Calculated properties

With HSE, we obtain for a Si dangling bond (backed by three C) with added SH near the interface of SiO2 on the polar faces of 4H-SiC (0.8 Å into the 4H-SiC from interface 1, the Si face, (0001), of 4H-SiC against SiO2) (remark: one site in one model; the site was built around H, so may be tight; a lower structure may be missing; not checked against measurements) an E_b (positive if bound) relative to an isolated SH radical at fixed charge +1 of 0.19 eV and a binding energy (positive if bound) relative to a free SH radical (Fermi level at the VBM of 4H-SiC) of 0.19 eV.
Calculations on a Si dangling bond (backed by two O and one Si) with added SH near the interface of SiO2 on Si(110) (1.4 Å into the amorphous SiO2 from interface 1) with HISS (remark: one site in one model; the site was built around H, so may be tight; a lower structure may be missing; not checked against measurements) yield an E_b (positive if bound) relative to an isolated SH radical at fixed charge 0 of 3.05 eV, a binding energy (positive if bound) relative to a free SH radical (Fermi level at the VBM of Si) of 2.28 eV, a binding energy (positive if bound) relative to a free SH radical (Fermi level at mid-gap of Si) of 2.98 eV and a binding energy (positive if bound) relative to a free SH radical (Fermi level at the CBM of Si) of 3.05 eV.